Calculated properties

DFT-r2SCAN run on GaInAuCa (space group Cmc21, orthorhombic) finished: volume per atom = 21.6 Å^3/atom